{"compound": "W2N", "space_group": "P-31m", "system": "biaxial ε_∥ = +1%, (0001) plane", "method": "PW91", "density of states within about 0.2 eV of the Fermi level [states/eV per atom]": 0.479}
{"compound": "In3GaN3As", "space_group": "Amm2", "system": "+4.5% shear, axes [001] and [100]", "method": "SevenNet-l3i5 (machine-learned potential)", "energy relative to the unstrained cell [meV/atom]": 5.008, "shear stress [GPa]": 2.006}